First-principles data

Crystal	Symmetry	Functional	Result
Y3Zn8In	R3m	r²SCAN	average QTAIM atomic volume of Y 16.7 Å^3; average QTAIM atomic volume of Zn 18.6 Å^3; average QTAIM atomic volume of In 24.1 Å^3
Sn3GaBa2	Cm, No. 8	r²SCAN	average QTAIM atomic volume of Ba 30.4 Å^3; average QTAIM atomic volume of Ga 28.8 Å^3; average QTAIM atomic volume of Sn 38.1 Å^3
α-InI3O9	-	r²SCAN	average QTAIM atomic volume of In 11.5 Å^3; average QTAIM atomic volume of I 17.4 Å^3; average QTAIM atomic volume of O 16.4 Å^3
C17H9ClO3	P-1, No. 2	r2SCAN+rVV10	average QTAIM atomic volume of C 10.0 Å^3; average QTAIM atomic volume of H 6.5 Å^3; average QTAIM atomic volume of O 16.7 Å^3; average QTAIM atomic volume of Cl 30.6 Å^3
Sr3Sb2	P-3m1, No. 164	r2SCAN+rVV10	average QTAIM atomic volume of Sr 22.9 Å^3; average QTAIM atomic volume of Sb 61.0 Å^3
In2Hf4BN	P-3m1, No. 164	r²SCAN	average QTAIM atomic volume of Hf 14.8 Å^3; average QTAIM atomic volume of In 27.7 Å^3; average QTAIM atomic volume of B 15.4 Å^3; average QTAIM atomic volume of N 12.6 Å^3
Ba3Mg7Zn4	C2/m	r²SCAN	average QTAIM atomic volume of Ba 30.2 Å^3; average QTAIM atomic volume of Mg 16.2 Å^3; average QTAIM atomic volume of Zn 43.5 Å^3
SnCu2LaSb	P4/nmm, No. 129	r²SCAN	average QTAIM atomic volume of La 23.3 Å^3; average QTAIM atomic volume of Cu 16.0 Å^3; average QTAIM atomic volume of Sn 24.5 Å^3; average QTAIM atomic volume of Sb 27.9 Å^3